DFT results

| formula | symmetry | system | functional | remark | result |
|---|---|---|---|---|---|
| tetragonal Pb<sub>2</sub>HfTiO<sub>6</sub> | P4/mmm | - | GGA-PBEsol | doubtful: it includes the strain energy of another functional's geometry | ΔH<sub>f</sub> -2.50 eV/atom |
| tetragonal TaPV<sub>2</sub>O<sub>10</sub> | P4 | - | GGA-PBE | doubtful | directional harmonic mean hole mass ⟨1/m<sub>h</sub>*⟩⁻¹ 1.516 m₀ |
| orthorhombic La<sub>3</sub>Sc | Imm2 | -2.4% uniaxial strain along [010] | DFT-LDA | - | ⟨v<sub>F</sub>⟩ 1.992 10⁵ m/s |
| orthorhombic BaSrRu<sub>2</sub>O<sub>6</sub> | Amm2 | - | SCAN | - | calculated band gap E<sub>g</sub> 0.00 eV |
| tetragonal ZnCu<sub>2</sub> | I4/mmm | - | GGA-PBE | without LO-TO splitting | highest Γ-point phonon frequency 186 cm^-1 |
| hexagonal Co<sub>2</sub>MoVP<sub>4</sub> | P-6m2 | - | PW91 | - | ΔH<sub>f</sub> -0.63 eV/atom |
| GaAlNP | R3m | - | PBE0 | - | calculated band gap E<sub>g</sub> 0.90 eV |
| tetragonal Sr<sub>2</sub>TiNbO<sub>6</sub> | P4/mmm | +2.4% uniaxial strain along [001], other dimensions held | GGA-PBEsol | - | density of states N(E) averaged over approximately E<sub>F</sub> ± 0.2 eV 0.197 states/eV per atom; strain energy E<sub>s</sub> 7.029 meV atom⁻¹; stress along the uniaxial loading direction (positive for tension) 7.509 GPa |
| orthorhombic Co<sub>2</sub>Cu<sub>2</sub>Al | Imm2 | -1.5% uniaxial strain along [100] | GGA-PBEsol | - | magnetic moment 0.53 μB per atom |
| GaBP2 | P3m1 | - | MS2 | - | directional harmonic mean hole mass ⟨1/m<sub>h</sub>*⟩⁻¹ 0.329 m₀ |
| hexagonal Sr<sub>3</sub>GaPO<sub>7</sub> | P6<sub>3</sub>mc | - | GGA-PBE | doubtful | directional harmonic mean hole mass ⟨1/m<sub>h</sub>*⟩⁻¹ 3.210 m₀ |
| tetragonal Pt<sub>5</sub>InP | P4/mmm | - | GGA-PBE | - | atomic volume 16.1 Å3/atom |